First-principles data

monoclinic ZrO2 in P2_1/c, substitutional Ag on the Zr site (Ag_Zr), charge 0, spin 1/2, about C1 symmetry, nucleus: Zr with 7 O at 2.05 to 2.29 Å, 2.12 Å from the atom with the most spin by HSE06 (remark: a lower, rearranged state exists; the isotropic part is numerically unsure by about 3 MHz; the isotropic part lacks core polarization) => a_iso(⁹¹Zr) 12.0 MHz